Calculated properties

## chemisorbed O on 1 ML of Pt on Cu-covered Pd(111)
the mean of r2SCAN and BEEF-vdW results
O adsorption energy at 1/4 ML: -0.85 eV
O adsorption energy from 1/4 to 1/2 ML: -0.17 eV
energy of swapping the top two layers under oxygen: -0.18 eV/atom

## chemisorbed O on 1 ML of Mo on Rh-covered Ir(111)
HSE06 (free layers: 2, layers: 4) results
O adsorption energy at 1/4 ML: -4.45 eV
O adsorption energy from 1/4 to 1/2 ML: -4.31 eV
change in work function at 1/4 ML: -0.24 eV